Computed values

Q: What does LAK on r²SCAN+rVV10 geometries give for 2H-MoSe2 (P63/mmc) with I on 6.25% of the Se sites (2.0×10²¹ cm⁻³) (bulk layered crystal, periodic array of neutral dopants, at the undoped r2SCAN+rVV10 lattice, no spin-orbit coupling) (remark: not checked against measurements; its carriers are neither clearly free nor bound)?
A: The M<sub>tot</sub> per dopant is 0.88 Bohr magnetons, the magnetisation projected onto the I atom is 0.04 Bohr magnetons and the spin moment on the atoms adjacent to I is 1.00 Bohr magnetons.